{"compound": "YInN2(1 1 0) slab", "space_group": "P4/mmm, #123", "system": "film thickness 9.6 Å", "method": "GGA-PBE", "remark": "doubtful", "density of states within about 0.2 eV of the Fermi level [states/eV per atom]": 0.061}